PBE0 gives the Ta_{Hf}-La_{Hf} associate in monoclinic hafnium oxide (P21/c, #14) (remark: the host may rearrange around La_Hf–Ta_Hf(+2); the host may rearrange around La_Hf(+1)) a binding energy of the complex (> 0 is attractive) for La_{Hf}^{•} + Ta_{Hf}^{•} -> (La_{Hf}–Ta_{Hf})^{••} of 0.07 eV.